First-principles data

Task: estimate the DFT-HSE06 result for C on Si's site with added H near the interface of SiO2 on Si(001) (3.8 Å into the Si from interface 1) (remark: one site in one model; this method missed its lab check).
Answer: A$_{iso}$(29Si) of the atom with the highest spin population, q = 0 -154.0 MHz

Task: estimate the DFT-HSE06 result for an O vacancy with added F near the interface of SiO2 on the polar faces of 4H-SiC (0.9 Å from interface 1 on the amorphous SiO$_{2}$ side, Si-face (0001) 4H-SiC/SiO$_{2}$ interface) (remark: one site in one model; this method missed its lab check).
Answer: A$_{iso}$(29Si) of the atom with the highest spin population, q = 0 -101.7 MHz